Simulation summary

formula; case; functional; remark; result
La-doped polar orthorhombic HfO2 (Pca2₁) with La on 6.25% of cation sites, compensating vacancies on 1.56% of O sites, and the dopants filling adjacent cation planes normal to b in turn; zero external stress, Hf30La2O63 periodic cell, one domain, index 1 for the long axis and 3 for the polar axis, pointing along P relative to fluorite; r²SCAN+rVV10; not checked against measurements; "piezoelectric tensor component e33 -1.70 C/m²; piezoelectric tensor component e31 -1.88 C/m²; piezoelectric tensor component e32 -1.51 C/m²; piezoelectric tensor component e15 -0.37 C/m²; piezoelectric tensor component e24 0.57 C/m²"
wurtzite GaN with P on 8.33% of the anion sites; stress-free, Ga48P4N44 cell, single domain; DFT-LDA; not checked against measurements; "piezoelectric tensor component e33 0.75 C/m²; piezoelectric tensor component e31 -0.38 C/m²; piezoelectric tensor component e15 -0.27 C/m²; e31,f -0.56 C/m²"
polar Pca2₁ Hf0.5Zr0.5O2 containing Ba on 6.25% of cation sites together with compensating O-site vacancies on 3.12% of O sites; (111) film, 0% biaxial strain, Hf15Zr15Ba2O62 SQS cell, single domain, axis 1 = long axis, axis 3 ∥ P (fluorite reference); r²SCAN; not checked against measurements; "piezoelectric tensor component e33 -1.41 C/m²; piezoelectric tensor component e31 -1.79 C/m²; piezoelectric tensor component e32 -2.01 C/m²; piezoelectric tensor component e15 -0.40 C/m²; piezoelectric tensor component e24 0.48 C/m²"
wurtzite ZnO with Li on 4.17% of the cation sites and compensating vacancies on 2.08% of the O sites; stress-free, one quasi-random Zn46Li2O47 cell, single domain; GGA-PBEsol; not checked against measurements; "piezoelectric tensor component e33 1.20 C/m²; piezoelectric tensor component e31 -0.63 C/m²; piezoelectric tensor component e15 -0.47 C/m²; e31,f -1.24 C/m²"
polar Pca2₁ Hf0.25Zr0.75O2 containing La on 12.5% of cation sites together with compensating O-site vacancies on 3.12% of O sites; cell and ions relaxed to zero stress, single Zr21Hf7La4O62 SQS cell, single-domain state, 1 along the long axis, 3 along P measured from the fluorite phase; HSE; "not checked against measurements; the polar phase is strongly distorted"; "piezoelectric tensor component e33 -0.58 C/m²; piezoelectric tensor component e31 -0.86 C/m²; piezoelectric tensor component e32 -0.87 C/m²; piezoelectric tensor component e15 -0.03 C/m²; piezoelectric tensor component e24 0.58 C/m²"
polar Pca2₁ Hf0.75Zr0.25O2 containing Ca on 3.12% of cation sites together with compensating O-site vacancies on 1.56% of O sites; cell and ions relaxed to zero stress, single Hf23Zr8CaO63 SQS cell, single-domain state, 1 along the long axis, 3 along P measured from the fluorite phase; HSE; not checked against measurements; "piezoelectric tensor component e33 -1.17 C/m²; piezoelectric tensor component e31 -1.61 C/m²; piezoelectric tensor component e32 -1.45 C/m²; piezoelectric tensor component e15 -0.27 C/m²; piezoelectric tensor component e24 0.52 C/m²"
Al–Ti co-doped polar o-phase Hf0.5Zr0.5O2 (Pca2_1) with Al on 6.25% and Ti on 3.12% of cation sites, compensated by vacancies on 1.56% of O sites; cell and ions relaxed to zero stress, single Zr15Hf14Al2TiO63 SQS cell, single-domain state, 1 along the long axis, 3 along P measured from the fluorite phase; GGA-PBEsol; not checked against measurements; "piezoelectric tensor component e33 -1.38 C/m²; piezoelectric tensor component e31 -1.66 C/m²; piezoelectric tensor component e32 -1.59 C/m²; piezoelectric tensor component e15 -0.26 C/m²; piezoelectric tensor component e24 0.97 C/m²"
wurtzite ZnO:In with 8.33% cation-site substitution and 4.17% of cation sites vacant for charge compensation; 0 GPa, Zn42In4O48 quasirandom supercell, single configuration, one polar domain; GGA-PBEsol; "not checked against measurements; the gap is narrow, which makes responses unsure"; "piezoelectric tensor component e33 2.23 C/m²; piezoelectric tensor component e31 -0.52 C/m²; piezoelectric tensor component e15 -0.43 C/m²; e31,f -1.95 C/m²"